DFT results

[r²SCAN] monoclinic NiAuZn (P2₁/m): Vzz(Au) = 8.87 ×10²¹ V/m², ηQ(Au) = 0.40
[r²SCAN] tetragonal Sr₂PtZn₄Ga₃ (P4̄m2): Vzz(Pt) = 14.7 ×10²¹ V/m², ηQ(Pt) = 0.00
[r²SCAN] YAuO3 (Pbcm): Vzz(Au) = 21.3 ×10²¹ V/m², ηQ(Au) = 0.02, absolute value of eQV_zz/h at the gold nucleus = 282 MHz, highest Au NQR frequency = 141 MHz
[r²SCAN] monoclinic Mg₂Pd₃Au₂ (C2/m): Vzz(Au) = 11.3 ×10²¹ V/m², ηQ(Au) = 0.06
[r²SCAN] tetragonal LaAuZn₂Ge (I4mm): Vzz(Au) = -7.98 ×10²¹ V/m², ηQ(Au) = 0.00
[r2SCAN+rVV10] HgCd2SeS2 (Cmc21): Vzz(Hg) = -3.83 ×10²¹ V/m², ηQ(Hg) = 0.92, absolute value of eQV_zz/h at the mercury nucleus = 35.9 MHz, highest Hg NQR frequency = 20.3 MHz
[r²SCAN] orthorhombic Pd₅AuZn₆ (Cmmm): Vzz(Au) = 15.2 ×10²¹ V/m², ηQ(Au) = 0.01, absolute value of eQV_zz/h at the gold nucleus = 201 MHz, highest Au NQR frequency = 101 MHz
[r²SCAN] orthorhombic CeAuZn (Pnma): Vzz(Au) = 34.8 ×10²¹ V/m², ηQ(Au) = 0.01, absolute value of eQV_zz/h at the gold nucleus = 460 MHz, highest Au NQR frequency = 230 MHz